LDA on PBEsol geometries run on Al₃Ni₂ in P3̄m1, #164, randomly distributed substitutional Ni on Al sites, 3.0 defects per 100 lattice sites, i.e. 5% of the Al sublattice finished: electronic density of states at the Fermi energy, N(E_F) = 0.35 states/(eV atom)
DFT (r2SCAN) run on AlTi in P4/mmm, #123, freestanding NW (wire axis ∥ [110], D = 0.6 nm), indices of the four-atom cell, 5 atoms per repeat, as Al3Ti2 (remark: magnetic here, unlike the bulk, perhaps spuriously; another spin state competes) finished: electronic density of states at the Fermi energy, N(E_F) = 0.683 states/(eV atom)
PBEsol + non-self-consistent spin-orbit coupling on rescaled r2SCAN geometries run on Ta in Im3̄m, #229, freestanding 0.7-nm-thick (110)-oriented thin film, 3 atomic layers thick, top surface covered by an ordered oxygen overlayer at 6.5 atoms nm⁻² finished: DOS(E_F) normalised by the number of atoms in the conductor = 1.32 states/(eV atom)
RPBE on rescaled r2SCAN geometries run on Cu in Fm-3m, free-standing 0.76 nm thick (110) film, 6 atomic layers, with 5.5 O atoms/nm² adsorbed in an ordered layer on the top face finished: DOS(E_F) normalised by the number of atoms in the conductor = 0.507 states/(eV atom)
PBEsol + non-self-consistent spin-orbit coupling on rescaled r2SCAN geometries run on Si₂W in I4/mmm, #139, freestanding NW (wire axis ∥ [100], D = 0.57 nm), 6 atoms per unit cell, composition W₂Si₄ (remark: partly reconstructed from the ideal cut) finished: electronic density of states at the Fermi energy, N(E_F) = 0.396 states/(eV atom)
PBEsol + non-self-consistent spin-orbit coupling on rescaled r2SCAN geometries run on CW in P6̄m2, #187, freestanding NW (wire axis ∥ [101̄0], D = 0.65 nm), 16 atoms per unit cell, composition W₈C₈ (remark: functionals differ widely on its moments) finished: Fermi-level density of states D(E_F) after broadening (E_F lying in the energy gap) = 0.0142 states/(eV atom)